Computed values

* amorphous HfO2 with 6.7 OH per nm², reaction O-[C6H15Si]* + Hf(NMe2)4 → O-Hf(NMe2)3* + [C6H15Si]NMe2 (Hf(NMe2)4 = tetrakis(dimethylamido)hafnium) at a full inhibitor layer of butyl(dimethylamino)dimethylsilane (bound by SiMe2(nBu)(NMe2) + H* → SiC6H15* + C2H7N; 2.5 per nm²), 1.19 nm² cell, gas at 10 Pa: transition-state theory on HSE06-D3(BJ)//r2SCAN+rVV10 (remark: not checked against measurements; from a constrained structure, not a true saddle; one patch of a glass that a learned potential made; with estimated vibrations) log10(k/s⁻¹) from the adsorbed state at 250 °C -35.9